Simulation summary

## parallel bilayer of WSe2 with its upper layer shifted 5/12 of the cell's long diagonal from AbA AbA stacking, under a vertical pressure of 2 GPa, sites lettered from the bottom, anions in capitals, AbA BcB is at 1/3
r2SCAN+rVV10 results
remark: not checked against measurements
generalized stacking fault energy (enthalpy) relative to AbA BcB: 14.75 meV per unit cell
d_int (distance between the layers' facing atomic planes): 3.114 Å
ΔV (top vacuum − bottom vacuum): -48.3 mV

## 2L WS2 (parallel, AbA/AbA), 8 GPa pressure applied perpendicular to the layers, first letter is the lowest site, anion sites in capitals
HSE06-D3(BJ) on r2SCAN+rVV10 geometries results
remark: not checked against measurements; sensitive to the layer spacing, which this method didn't relax
generalized stacking fault energy (enthalpy) relative to AbA BcB: 377.62 meV per unit cell

## parallel bilayer of H-MoTe2 with its upper layer shifted 1/6 of the cell's long diagonal from AbA AbA stacking, under a vertical pressure of 1 GPa, sites lettered from the bottom, anions in capitals, AbA BcB is at 1/3
r2SCAN+rVV10 results
remark: not checked against measurements
generalized stacking fault energy (enthalpy) relative to AbA BcB: 79.78 meV per unit cell
d_int (distance between the layers' facing atomic planes): 3.804 Å
ΔV (top vacuum − bottom vacuum): -12.4 mV

## a parallel bilayer of MoSe2 midway between AbA BcB and AbA CaC stacking, under a vertical pressure of 8 GPa, sites lettered from the bottom, anions in capitals
HSE06-D3(BJ) on r2SCAN+rVV10 geometries results
remark: not checked against measurements; sensitive to the layer spacing, which this method didn't relax
generalized stacking fault energy (enthalpy) relative to AbA BcB: 83.27 meV per unit cell